Computed values

With r2SCAN, we obtain for a nearest-neighbor Cd(Ga)–Si(Ga) pair in alpha-gallium nitride (charge 0, C1 symmetry, local vibrational mode: the 9th highest of 10 found about its light atoms, in a phonon gap) (remark: its lab check passed, but had no case like this; the defect has a further local mode, which wasn't calculated) a Δω_harm (²⁸Si→³⁰Si at defect Si) of -6.0 cm^-1.